Crystal, Space group, System, Theory, Net magnetic moment [μB per atom], experimental value
PtNi3, "C2/m, no. 12", uniaxial strain ∥ [010]: +2%, DFT-PBE, 0.57, unstrained Ni0.75Pt0.25 (alloy): saturation moment per atom = 0.44 μB
RhCo3, "Cmmm, no. 65", -, DFT-PBE, 1.46, -
manganese chloride, "C2/m, no. 12", -, PBE+D2, 0.00, -
Hg2Mn4Se5Te, "P3m1, no. 156", -, DFT-PBEsol, 1.66, -